Computed values

SevenNet-l3i5 (machine-learned potential) gives Ni₃Ge (#225) an atomic volume of 11.5 Å3/atom.